Simulation summary

1. Ag2ICl (P4/mmm): DFT-HSE06 (remark: doubtful: it includes the strain energy of another functional's geometry) energy relative to the composition-weighted average of AgCl and AgI in their Fm-3m forms 17.96 meV/atom
2. Ag4I3Cl (Pm-3m): DFT-HSE06 (remark: doubtful: it includes the strain energy of another functional's geometry) energy relative to the composition-weighted average of AgCl and AgI in their Fm-3m forms 14.69 meV/atom